{"formula": "(110)-oriented InTe surface", "sg": "No. 12", "case": "8.3 Å film", "xc": "HSEsol", "EA [eV]": 4.73}
{"formula": "wurtzite ZnO", "sg": "P63mc", "case": "(10-10) surface, 11.4 Å film", "xc": "DFT-LDA", "EA [eV]": 5.04, "experimental value": "electron affinity = 4.6 eV (single crystal, (10-10) face, sputtered and annealed, extrapolated to time zero after annealing, ARUPS)"}